{"compound": "SnSiPAs", "space_group": "R3m", "method": "rev-vdW-DF2", "remark": "doubtful", "DOS near E_F (about ±0.2 eV) [states/eV per atom]": 0.297}
{"compound": "GaCo₄Ge₃", "space_group": "R3", "system": "(112̄0) plane strained biaxially by +1%", "method": "LDA", "DOS near E_F (about ±0.2 eV) [states/eV per atom]": 0.887, "spin polarization near the Fermi level [%]": -23.71, "largest atomic spin magnetic moment [μB]": 0.165}
{"compound": "LiPd2Pb", "space_group": "Fm-3m", "system": "on the lattice of LiPd2Ge", "method": "LDA", "DOS near E_F (about ±0.2 eV) [states/eV per atom]": 0.356, "average band velocity magnitude at E_F [10⁵ m/s]": 9.118}
{"compound": "Mn₂SbPb", "space_group": "P6̄m2", "system": "+2% equibiaxial strain in (0001), other strain components zero", "method": "PBE", "DOS near E_F (about ±0.2 eV) [states/eV per atom]": 0.524, "average band velocity magnitude at E_F [10⁵ m/s]": 5.075, "spin polarization near the Fermi level [%]": -8.66, "largest atomic spin magnetic moment [μB]": 3.423, "average in-plane stress (tensile positive) [GPa]": 2.390}
{"compound": "GeSb₂S₄", "space_group": "R3̄m", "system": "fixed GeSb₂Se₄ cell", "method": "rVV10", "remark": "doubtful", "DOS near E_F (about ±0.2 eV) [states/eV per atom]": 0.650}
{"compound": "MoSnS₃Se", "space_group": "P3m1", "method": "r2SCAN+rVV10", "DOS near E_F (about ±0.2 eV) [states/eV per atom]": 0.259}
{"compound": "WNb₂TaC₄", "space_group": "R3m", "method": "LAK", "DOS near E_F (about ±0.2 eV) [states/eV per atom]": 0.334}
{"compound": "divanadium pentoxide (V₂O₅)", "space_group": "I4/mmm", "method": "PBEsol", "DOS near E_F (about ±0.2 eV) [states/eV per atom]": 0.298}
{"compound": "Al₅Ti₃", "space_group": "Pmmm", "system": "under uniaxial strain of +2% in the [100] direction, other dimensions fixed", "method": "LDA", "DOS near E_F (about ±0.2 eV) [states/eV per atom]": 0.599}
{"compound": "NbVO₄", "space_group": "Cmmm", "system": "uniaxial strain ∥ [100]: -4.5%", "method": "r2SCAN", "DOS near E_F (about ±0.2 eV) [states/eV per atom]": 0.329, "spin polarization near the Fermi level [%]": 87.70, "largest atomic spin magnetic moment [μB]": 1.395}
{"compound": "copper indium ditelluride (CuInTe₂)", "space_group": "C2/m", "system": "(100) plane strained biaxially by +0.5%", "method": "PBE", "DOS near E_F (about ±0.2 eV) [states/eV per atom]": 0.660, "average band velocity magnitude at E_F [10⁵ m/s]": 5.688, "elastic strain energy [meV/atom]": 0.174, "average in-plane stress (tensile positive) [GPa]": 0.367}
{"compound": "YbCrMnBi2", "space_group": "P3m1", "system": "+3% biaxial strain in the (0001) plane", "method": "PBE", "remark": "4f moments left out", "DOS near E_F (about ±0.2 eV) [states/eV per atom]": 0.522, "spin polarization near the Fermi level [%]": -50.36, "largest atomic spin magnetic moment [μB]": 3.957, "elastic strain energy [meV/atom]": 7.672, "average in-plane stress (tensile positive) [GPa]": 1.539}
{"compound": "transjordanite (dinickel phosphide)", "method": "PBE", "DOS near E_F (about ±0.2 eV) [states/eV per atom]": 0.640}
{"compound": "InTlNa₂", "space_group": "F4̄3m", "method": "LDA", "DOS near E_F (about ±0.2 eV) [states/eV per atom]": 0.334, "average band velocity magnitude at E_F [10⁵ m/s]": 6.921}
{"compound": "HfPbNP", "system": "atomically thin sheet, in-plane strain: -3%, biaxial", "method": "LDA", "DOS near E_F (about ±0.2 eV) [states/eV per atom]": 0.497}
{"compound": "ZnGe₂SiO₅", "space_group": "P3m1", "method": "rev-vdW-DF2", "DOS near E_F (about ±0.2 eV) [states/eV per atom]": 0.118}